* Ti2PS2 (R-3m), atomically thin sheet, 1 layer: rVV10 work function 5.73 eV